First-principles data

Calculations on SnV<sub>3</sub>O<sub>9</sub> (Cc) with r2SCAN+U yield an effective density of valence states at 300 K of 2.5e+20 per cm³, a distance to the next valence band of its spin of 0.05 eV and a distance to the valence top of the other spin of 2.40 eV.
Calculations on GaGeV<sub>8</sub>S<sub>16</sub> (P-4m2) with r²SCAN yield an effective density of valence states at 300 K of 1.1e+20 per cm³, a distance to the next valence band of its spin of 0.11 eV and a distance to the valence top of the other spin of 0.13 eV.
Calculations on NpP<sub>2</sub>BrO<sub>8</sub> (P-1) with r²SCAN yield an effective density of valence states at 300 K of 4.2e+20 per cm³, a distance to the next valence band of its spin of 0.27 eV and a distance to the valence top of the other spin of 0.07 eV.
Calculations on Gd<sub>3</sub>NSe<sub>3</sub> (Pnma) with r²SCAN yield an effective density of valence states at 300 K of 2.4e+19 per cm³, a distance to the next valence band of its spin of 0.00 eV and a distance to the valence top of the other spin of 0.09 eV.
With r2SCAN+rVV10, we obtain for C<sub>18</sub>H<sub>14</sub>Cl<sub>4</sub>CuN<sub>4</sub>O<sub>10</sub> (P-1) an effective density of valence states at 300 K of 4e+20 per cm³, a distance to the next valence band of its spin of 0.01 eV and a distance to the valence top of the other spin of 0.03 eV.
Calculations on Fr2KNiF6 (I4/mmm) with r2SCAN+U yield an effective density of valence states at 300 K of 8.5e+20 per cm³, a distance to the next valence band of its spin of 0.57 eV and a distance to the valence top of the other spin of 0.53 eV.
With r2SCAN+rVV10, we obtain for K2TlNpBr6 (P21/c) an effective density of valence states at 300 K of 5.2e+20 per cm³, a distance to the next valence band of its spin of 0.00 eV and a distance to the valence top of the other spin of 1.57 eV.
Calculations on MgV<sub>4</sub>O<sub>4</sub>(PO<sub>4</sub>)<sub>4</sub> (P-1) with r2SCAN+U yield an effective density of valence states at 300 K of 9.5e+19 per cm³, a distance to the next valence band of its spin of 0.11 eV and a distance to the valence top of the other spin of 1.42 eV.
With r2SCAN+U, we obtain for NaIn<sub>2</sub>MoF<sub>8</sub> (C2/m) an effective density of valence states at 300 K of 1.7e+20 per cm³, a distance to the next valence band of its spin of 0.24 eV and a distance to the valence top of the other spin of 0.35 eV.
Calculations on NpSe<sub>4</sub>Cl<sub>6</sub> (P-1) with r2SCAN+rVV10 yield an effective density of valence states at 300 K of 4.2e+20 per cm³, a distance to the next valence band of its spin of 0.00 eV and a distance to the valence top of the other spin of 0.89 eV.
With r2SCAN+rVV10, we obtain for CmI<sub>2</sub>Br (C2/m) an effective density of valence states at 300 K of 4.7e+19 per cm³ and a distance to the next valence band of its spin of 0.25 eV.
Calculations on Fr<sub>2</sub>GdAgCl<sub>6</sub> (Fm-3m) with r2SCAN+rVV10 yield an effective density of valence states at 300 K of 3.7e+20 per cm³, a distance to the next valence band of its spin of 0.00 eV and a distance to the valence top of the other spin of 0.04 eV.
Calculations on MnIn<sub>5</sub>Br<sub>8</sub> (R3m) with r2SCAN+U+rVV10 yield an effective density of valence states at 300 K of 4.3e+20 per cm³, a distance to the next valence band of its spin of 0.29 eV and a distance to the valence top of the other spin of 0.19 eV.
Calculations on perovskite CuSeO<sub>3</sub> with r²SCAN yield an effective density of valence states at 300 K of 2.4e+20 per cm³, a distance to the next valence band of its spin of 0.00 eV and a distance to the valence top of the other spin of 0.19 eV.
Calculations on CuVF6 (I4/mmm) with r²SCAN yield an effective density of valence states at 300 K of 5e+20 per cm³, a distance to the next valence band of its spin of 0.78 eV and a distance to the valence top of the other spin of 1.70 eV.
Calculations on NaAgFeF<sub>6</sub> (P4<sub>2</sub>nm) with r2SCAN+U yield an effective density of valence states at 300 K of 1e+21 per cm³, a distance to the next valence band of its spin of 0.00 eV and a distance to the valence top of the other spin of 0.50 eV.
Calculations on Cl6 In2 U1 (P2₁/c) with r2SCAN+U yield an effective density of valence states at 300 K of 6.6e+20 per cm³, a distance to the next valence band of its spin of 0.00 eV and a distance to the valence top of the other spin of 0.19 eV.
With r2SCAN+rVV10, we obtain for CsPuSeS (R3m) an effective density of valence states at 300 K of 2.7e+19 per cm³, a distance to the next valence band of its spin of 0.48 eV and a distance to the valence top of the other spin of 1.78 eV.
Calculations on K<sub>4</sub>BiNp<sub>3</sub>S<sub>8</sub> (R-3m) with r2SCAN+rVV10 yield an effective density of valence states at 300 K of 1.1e+20 per cm³, a distance to the next valence band of its spin of 0.00 eV and a distance to the valence top of the other spin of 2.03 eV.
Calculations on RbNaMnCl<sub>6</sub> (P312) with r2SCAN+U+rVV10 yield an effective density of valence states at 300 K of 2.9e+21 per cm³, a distance to the next valence band of its spin of 0.00 eV and a distance to the valence top of the other spin of 0.00 eV.
With r2SCAN+U, we obtain for Rb3Li2VF8 (P-3m1) an effective density of valence states at 300 K of 1.7e+21 per cm³, a distance to the next valence band of its spin of 0.00 eV and a distance to the valence top of the other spin of 1.54 eV.
Calculations on TlNiF<sub>6</sub> (P-1) with r2SCAN+U yield an effective density of valence states at 300 K of 4.5e+19 per cm³, a distance to the next valence band of its spin of 0.95 eV and a distance to the valence top of the other spin of 0.76 eV.
With r2SCAN+U+rVV10, we obtain for CsFe<sub>2</sub>PdBr<sub>8</sub> (P1) an effective density of valence states at 300 K of 2.6e+20 per cm³, a distance to the next valence band of its spin of 0.17 eV and a distance to the valence top of the other spin of 0.50 eV.
With r²SCAN, we obtain for Ba<sub>2</sub>SrNp<sub>3</sub>N<sub>8</sub> (R3m) an effective density of valence states at 300 K of 1.4e+21 per cm³, a distance to the next valence band of its spin of 0.00 eV and a distance to the valence top of the other spin of 0.02 eV.
With r2SCAN+U, we obtain for Ca2Fe22O33 (P1) an effective density of valence states at 300 K of 4.3e+20 per cm³, a distance to the next valence band of its spin of 0.01 eV and a distance to the valence top of the other spin of 0.34 eV.
Calculations on Na<sub>5</sub>TiCl<sub>8</sub> (Cmmm) with r2SCAN+U+rVV10 yield an effective density of valence states at 300 K of 4.2e+20 per cm³, a distance to the next valence band of its spin of 1.56 eV and a distance to the valence top of the other spin of 1.61 eV.
With r2SCAN+U, we obtain for BaFeTeO6 (P312) an effective density of valence states at 300 K of 1.7e+20 per cm³, a distance to the next valence band of its spin of 0.96 eV and a distance to the valence top of the other spin of 0.93 eV.
With r²SCAN, we obtain for RbCrSe<sub>2</sub> (R3m) an effective density of valence states at 300 K of 2.4e+20 per cm³, a distance to the next valence band of its spin of 0.00 eV and a distance to the valence top of the other spin of 0.12 eV.
With r2SCAN+rVV10, we obtain for RbMgUTe<sub>3</sub> (P2<sub>1</sub>/m) an effective density of valence states at 300 K of 1.5e+20 per cm³, a distance to the next valence band of its spin of 0.00 eV and a distance to the valence top of the other spin of 1.62 eV.
With r²SCAN, we obtain for K2F13 (P-1) an effective density of valence states at 300 K of 1.5e+21 per cm³, a distance to the next valence band of its spin of 0.13 eV and a distance to the valence top of the other spin of 0.00 eV.
With r2SCAN+U, we obtain for VF<sub>3</sub> (P2<sub>1</sub>/c) an effective density of valence states at 300 K of 4.3e+20 per cm³ and a distance to the next valence band of its spin of 0.00 eV.
Calculations on CeHICl (P-3m1) with r2SCAN+rVV10 yield an effective density of valence states at 300 K of 1.1e+20 per cm³, a distance to the next valence band of its spin of 0.08 eV and a distance to the valence top of the other spin of 1.78 eV.